First-principles data

- PtAl2 (Fm-3m), fluorite-type structure, in biaxial tension in (110), equal strains in the plane, free along its normal: DFT-r2SCAN volume change (at 0.8% biaxial strain) 0.7 %, volume change (at 2% biaxial strain) 1.5 %, volume change (at 3% biaxial strain) 1.9 %